adlayer of RhCp on Si-terminated MnP-type RhSi(011) (axes b < a < c), A = 1.58 nm²
functional: rev-vdW-DF2
remark: not checked against measurements; the surface itself rearranges
mean formation energy per adsorbate (4.4 per nm², against Rh(s), CH4(g) and H2(g)): 5.16 eV

clean α-Al2O3(1-102) with an adsorbed F atom, surface concentration 0.82E14 cm-2
functional: HSE06-D3//r²SCAN+rVV10
remark: not checked against measurements; the gap nearly closes, so it's sensitive to the cell and method
adsorption energy (negative if bound): -2.33 eV
adsorption energy (against half a free F2 molecule): -1.56 eV

SiCl2CH2CHCH2* → SiClCH2CHCH2* + Cl* step on the Ni-terminated δ-Ni2Si(100) slab (axes b < a < c)
functional: optB88-vdW//rev-vdW-DF2
remark: not checked against measurements
reaction energy (each species adsorbed separately): 0.12 eV

deposition of solid Mo from gaseous Mo(PF3)6 and HCOOH by Mo(PF3)6 + 18 HCOOH → Mo + 18 CO2 + 6 PH3 + 18 HF, with all other species gaseous
functional: ωB97M(2) with measured sublimation enthalpies
remark: the same calculation in ωB97M-V missed its lab check
reaction enthalpy at 298 K: 8.81 eV

tetragonal Ti2CN (space group I41/amd, No. 141), Si diffusion via vacancies, ordered alloy, substitutional on the Ti site, paired with a Ti vacancy
functional: HSE06 on r²SCAN geometries
remark: not checked against measurements; a hybrid on so coarse a k-mesh is unreliable in a metal; activation energies built on it missed their lab check
migration barrier (along [100]): 4.00 eV

sublimation 1/2 Cu2(C7H12N3)2(s) → CuC7H12N3(g) (C7H12N3 has SMILES C1CN=C2[N-]CCCN2C1), crystal of discrete molecules packed in P21/c, 2 f.u. in the primitive cell
functional: rev-vdW-DF2
remark: this method missed its lab check on differences between like compounds
change in zero-point energy on sublimation: -6.3 kJ/mol

gas-phase ion-pair formation e⁻ + nPrSH → CH3CH2CHSH⁺ + H⁻ + e⁻, parent molecule: 1-propanethiol
functional: B2GP-PLYP-D3(BJ)//ωB97X-D3(BJ)
remark: not checked against measurements
thermochemical threshold energy at 0 K: 10.09 eV

the third transition state in the aqueous cleavage of the Si-N bond of Si(NH2)3-N(SiH3)2 (a cluster model of silicon nitride) by F⁻ with NH4⁺, 3 further explicit waters, etchant at 1 mol/L, its parts already together, associative path; at this point: Si-F forms
functional: ωB97M-V/SMD//B3LYP-D4
Si-N Wiberg bond order (bond to the leaving group): 0.64
intrinsic atomic orbital charge on the central Si: 1.72 e
intrinsic atomic orbital charge on the leaving N: -1.33 e
Si-F Wiberg bond order (forming bond): 0.19

reaction Rh(C2H4)2(acac)* → Rh(CH3C(O)CHC(CH2)O)(C2H4)2* + H* on Rh(211), acac: acetylacetonate
functional: optB88-vdW//rev-vdW-DF2
remark: the same calculation in rev-vdW-DF2 missed its lab check
activation barrier from the adsorbed reactant: 0.42 eV
energy of the transition state relative to the gas-phase reactant: -2.34 eV

T-phase (P42/nmc) HfO2 (110) film with 8 layers of metal ions and vacuum on both sides, indices based on a 3.6 × 3.6 × 5.2 Å unit cell, bare surfaces
functional: r²SCAN on r²SCAN+rVV10 geometries
remark: not checked against measurements
energy of the crystal that it was cut from relative to the bulk monoclinic (P21/c) phase: 147.5 meV per cation

amorphous SiO2 with 4.1 OH/nm², reaction O-H* + MoO2Cl2 → O-MoO2Cl* + HCl at a full inhibitor layer of pivalic acid (bound by tBuCOOH + OH* → C5H9O2* + H2O; 2.8 per nm²), supercell area of 1.45 nm²
functional: r²SCAN+rVV10
remark: not checked against measurements; one patch of a glass that a learned potential made; the slab has a lower form
transition-state energy (relative to the separated reactants): 0.05 eV
activation barrier (from the adsorbed state): 0.69 eV
reaction energy (from the separated reactants to the adsorbed products): -0.16 eV
reaction energy (from the separated reactants to the separated products): -0.20 eV

interstitial F at the metastable form of the coincidence interface of Al-terminated θ-CuAl2(001) with N-terminated WC-type TaN(0001), one solute atom per 1.08 nm², matched at 3:15 surface cells, rotated by 15°, TaN strained by 0.1% and -3.7%
functional: r²SCAN
remark: not checked against measurements; an idealized interface, with no sites tried inside the TaN; the clean interface may be only metastable; a lower structure may exist; the fracture surfaces are metastable; a lower, rearranged form on a fracture surface isn't counted; the host has moments that may be an artifact; the conductor would break within itself first
free-surface segregation energy from an interstitial site in bulk CuAl2 (negative if bound) (solute on the CuAl2 fracture surface): -1.43 eV

gas-phase dissociative ionization e⁻ + Al(iPr)2 → Al(iPr)⁺ + iPr + 2 e⁻
functional: PBE0-D3(BJ)//ωB97X-D3(BJ)
remark: not checked against measurements
thermochemical threshold energy at 0 K: 8.55 eV

Ge(100)-2×1 with the dangling bond of every dimer atom saturated by one Br, etch step (*Ge)2GeBr2 + HF(g) → (*Ge)GeBr2F + *GeH (HF breaking the Ge-Ge back bond; once the site has reacted with 1 Br2), in-plane cell area of 1.28 nm²
functional: HSE06-D3(BJ)//r²SCAN+rVV10
remark: not checked against measurements; a ligand bridges two atoms, which the equation doesn't show; includes the strain of a crowded layer; other bonds change too
reaction energy (from the separated reactants to the product): 0.48 eV

gaseous GeH2(NMe2)⁻, singlet, anion of: (dimethylamido)dihydridogermanium
functional: ωB97X-D3(BJ)
zero-point energy: 2.571 eV

O_i defect in amorphous In-Zn oxide, cation ratio In:Zn = 5:1, site optimized at q = 0 to a peroxide unit, with In neighbors 2.16 and 2.24 Å from one O and 2.16 and 2.28 Å from the other
functional: DD-PBE0
remark: a learned potential made the glass; not checked against measurements, and a related check on crystals missed; a single hole may be bound too weakly; one site in one model; includes a lasting rearrangement of the glass
effective correlation energy U: -0.89 eV

Si(100)-(2×1), with one H on each dimer atom, reaction Si-H* + Si2H6 → Si-SiH3* + SiH4 (ligand exchange on a hydrogen-ended surface), 1.18 nm² cell
functional: HSE06-D3(BJ)//r²SCAN+rVV10 with a CCSD(T) cluster correction
remark: not checked against measurements
adsorption energy before reaction (negative if bound): -0.49 eV
reaction energy (from the separated reactants to the separated products): -0.40 eV
reaction energy (from the separated reactants to the adsorbed products, before desorption): -0.58 eV
desorption energy of the gaseous product: 0.19 eV

amorphous mixed oxide of indium, gallium and zinc in the atomic proportions 1:2:1, Ga atom (bonded to 5 O at 1.87 to 1.98 Å), pristine structure from quench run 4
functional: r²SCAN with semicore states
remark: such values missed their lab check; a learned potential made the glass
quadrupole coupling C_Q of ⁷¹Ga: 16.4 MHz

amorphous Ga-Zn mixed oxide with a molar Ga-to-Zn ratio of 5:1, Ga atom (bonded to 5 O; 3.07 Å from the defect) at interstitial H (charge +1; as a hydroxyl; nearest metals Ga at 2.5 Å, Ga at 2.5 Å, Zn at 2.6 Å, Zn at 2.9 Å and Ga at 3.1 Å)
functional: LAK on r²SCAN geometries
remark: such values missed their lab check; a learned potential made the glass
quadrupole coupling C_Q of ⁷¹Ga: -17.3 MHz

amorphous phase of InGaZnO4 (3 K/ps quench), O atom (bonded to 1 In and 2 Ga; 3.11 Å from the defect) at an O vacancy holding one H (charge +1; as H on metal; the missing O was bonded to 3 In; nearest metals In at 1.9 Å, In at 2.2 Å, In at 2.3 Å, Ga at 2.9 Å and Ga at 3.5 Å)
functional: HSE06 on r²SCAN geometries
remark: such values missed their lab check; a learned potential made the glass
quadrupole coupling C_Q of ¹⁷O: 5.37 MHz

Pb2ZrTiO6 (space group R3m), C on O's site, on the 9b site with 1 Zr + 1 Ti + 1 Pb neighbours at a mean 2.19 Å, in the growth that favours it most, with chemical potentials relative to the elements of -0.09 eV for C and -2.49 eV for O
functional: r²SCAN with HSE06 band edges
remark: not checked against measurements
formation energy with Fermi level at valence band top (charge +5): -5.73 eV
formation energy with Fermi level at valence band top (charge +4): -4.21 eV
formation energy with Fermi level at valence band top (charge +3): -1.14 eV
formation energy with Fermi level at valence band top (charge +2): 1.04 eV
formation energy with Fermi level at valence band top (charge +1): 3.13 eV
formation energy with Fermi level at valence band top (charge 0): 5.34 eV

SiO2 on Si(001) under 1.5% biaxial compression, Si dangling bond (backed by three Si, a centre of the Pb family) near the interface, 0.9 Å deep in Si, measured from interface 1
functional: HISS
remark: one site in one model; the same calculation in HSE06 failed its lab check
effective correlation energy U (charge 0): 1.07 eV

Cu on an Al site at the Σ3 (112)[1-10] symmetric tilt grain boundary of L1_2-ordered Al3Sc, substitutional at an Al site 0.4 Å from the GB plane, one solute per 1.64 nm²
functional: r²SCAN
remark: not checked against measurements
segregation energy from a substitutional site in bulk Al3Sc (negative if bound): 0.00 eV

SrHfO3 (perovskite, 8 f.u. cell, 2 Ca in place of Sr), one quasi-random supercell, stress: none, space group: P21/m, pseudocubic axes: a ≤ b ≤ c
functional: r²SCAN+rVV10
remark: this method missed its lab check
soft-mode frequency along a: 196 cm-1
soft-mode frequency along b: 131 cm-1
soft-mode frequency along c: 224 cm-1
soft-mode share of the ionic permittivity along a: 0.17
soft-mode share of the ionic permittivity along b: 0.19
soft-mode share of the ionic permittivity along c: 0.23